DFT results

At the transition-state theory on r²SCAN+rVV10 level, an isolated Ru adatom on Mo(110) with 25% Pt in the top layer (remark: not checked against measurements; the added element's arrangement is assumed) shows a rate constant k_hop(25 °C) per path, easiest direction of 2.8e-05 s⁻¹, a rate constant k_hop(100 °C) per path, easiest direction of 0.064 s⁻¹, a rate constant k_hop(250 °C) per path, easiest direction of 430 s⁻¹ and a rate constant k_hop(400 °C) per path, easiest direction of 57000 s⁻¹. At the transition-state theory on r²SCAN+rVV10 level, a single Co adatom on Cu(111) under 1.5% of biaxial tension (remark: not checked against measurements; only a scale, as the barrier is under 3 kT) shows a rate constant k_hop(25 °C) per path, easiest direction of 4e+11 s⁻¹, a rate constant k_hop(100 °C) per path, easiest direction of 5.6e+11 s⁻¹, a rate constant k_hop(250 °C) per path, easiest direction of 8.3e+11 s⁻¹ and a rate constant k_hop(400 °C) per path, easiest direction of 1e+12 s⁻¹. At the transition-state theory on r²SCAN+rVV10 level, an isolated Ru adatom on W(110) with 25% Pb in the top layer (remark: not checked against measurements; the adatom is metastable, as it's lower once it enters or rearranges the surface; the added element's arrangement is assumed) shows a rate constant k_hop(25 °C) per path, easiest direction of 8.3e-15 s⁻¹, a rate constant k_hop(100 °C) per path, easiest direction of 1.6e-09 s⁻¹, a rate constant k_hop(250 °C) per path, easiest direction of 0.0016 s⁻¹ and a rate constant k_hop(400 °C) per path, easiest direction of 3.5 s⁻¹. At the transition-state theory on PBEsol level, a single H atom adsorbed on Rh(111) (remark: the same calculation in r2SCAN+rVV10 missed its lab check on barriers) shows a rate constant k_hop(25 °C) per path, easiest direction of 1.3e+11 s⁻¹ and a rate constant k_hop(100 °C) per path, easiest direction of 3.3e+11 s⁻¹. At the transition-state theory on r²SCAN+rVV10 level, a single Co adatom on a 1-ML pseudomorphic Rh overlayer on Ru(0001) (remark: not checked against measurements; the added element's arrangement is assumed; only a scale, as the barrier is under 3 kT) shows a rate constant k_hop(250 °C) per path, easiest direction of 1.2e+11 s⁻¹ and a rate constant k_hop(400 °C) per path, easiest direction of 2.2e+11 s⁻¹. According to transition-state theory on r²SCAN+rVV10, a single Co atom adsorbed on Ir(100) (remark: this method missed its lab check on barriers) has a rate constant k_hop(25 °C) per path, easiest direction of 0.0015 s⁻¹, a rate constant k_hop(100 °C) per path, easiest direction of 1.9 s⁻¹, a rate constant k_hop(250 °C) per path, easiest direction of 7100 s⁻¹ and a rate constant k_hop(400 °C) per path, easiest direction of 660000 s⁻¹. According to transition-state theory on rev-vdW-DF2 with r²SCAN+rVV10's prefactor, Mo/TiN(100) (single adatom, bare surface) (remark: the same calculation in r2SCAN+rVV10 missed its lab check on barriers; functionals disagree on its spin) has a rate constant k_hop(25 °C) per path, easiest direction of 1.9e+06 s⁻¹, a rate constant k_hop(100 °C) per path, easiest direction of 3e+07 s⁻¹, a rate constant k_hop(250 °C) per path, easiest direction of 6.6e+08 s⁻¹ and a rate constant k_hop(400 °C) per path, easiest direction of 3.7e+09 s⁻¹. At the transition-state theory on RPBE level, a single Co adatom on Co(0001) under 3% biaxial tensile strain (remark: not checked against measurements; only a scale, as the barrier is under 3 kT) shows a rate constant k_hop(400 °C) per path, easiest direction of 2.5e+11 s⁻¹. According to transition-state theory on HSE06//r²SCAN+rVV10, a single W adatom on diamond(111), with one H on each top C atom (remark: the same calculation in r2SCAN+rVV10 missed its lab check on barriers; a lower site between the capping atoms may have been missed; the prefactor is assumed, and may be tenfold off; only a scale, as the barrier is under 3 kT) has a rate constant k_hop(25 °C) per path, easiest direction of 5.7e+12 s⁻¹, a rate constant k_hop(100 °C) per path, easiest direction of 7.3e+12 s⁻¹, a rate constant k_hop(250 °C) per path, easiest direction of 1e+13 s⁻¹ and a rate constant k_hop(400 °C) per path, easiest direction of 1.4e+13 s⁻¹. At the transition-state theory on PBEsol level, a single Cl atom adsorbed on Ti(0001) (remark: the same calculation in r2SCAN+rVV10 missed its lab check on barriers; the program warned about an electronic state) shows a rate constant k_hop(25 °C) per path, easiest direction of 3.8e+10 s⁻¹ and a rate constant k_hop(100 °C) per path, easiest direction of 9.5e+10 s⁻¹. According to transition-state theory on r²SCAN+rVV10, a single Co adatom on 4H-SiC(0001), with one H on each top Si atom (remark: this method missed its lab check on barriers; the prefactor is assumed, and may be tenfold off) has a rate constant k_hop(25 °C) per path, easiest direction of 2.3 s⁻¹, a rate constant k_hop(100 °C) per path, easiest direction of 890 s⁻¹, a rate constant k_hop(250 °C) per path, easiest direction of 890000 s⁻¹ and a rate constant k_hop(400 °C) per path, easiest direction of 4.3e+07 s⁻¹. According to transition-state theory on RPBE with PBEsol's prefactor, a single adsorbed titanium atom on a pseudomorphic titanium double layer supported on Ta(110) (remark: not checked against measurements; the added element's arrangement is assumed; only a scale, as the barrier is under 3 kT) has a rate constant k_hop(400 °C) per path, easiest direction of 9.8e+10 s⁻¹. At the transition-state theory on r²SCAN+rVV10 level, a single Mo adatom on Ag(110) (remark: this method missed its lab check on barriers; the adatom is metastable, as it's lower once it enters or rearranges the surface; the prefactor is assumed, and may be tenfold off) shows a rate constant k_hop(25 °C) per path, easiest direction of 1.1e+09 s⁻¹, a rate constant k_hop(100 °C) per path, easiest direction of 5.6e+09 s⁻¹, a rate constant k_hop(250 °C) per path, easiest direction of 3.5e+10 s⁻¹ and a rate constant k_hop(400 °C) per path, easiest direction of 9.6e+10 s⁻¹. According to transition-state theory on rev-vdW-DF2 with r²SCAN+rVV10's prefactor, an adsorbed Ni monomer on ML 1T-HfS2 (remark: the same calculation in r2SCAN+rVV10 missed its lab check on barriers) has a rate constant k_hop(25 °C) per path, easiest direction of 0.00048 s⁻¹, a rate constant k_hop(100 °C) per path, easiest direction of 0.77 s⁻¹, a rate constant k_hop(250 °C) per path, easiest direction of 3400 s⁻¹ and a rate constant k_hop(400 °C) per path, easiest direction of 360000 s⁻¹.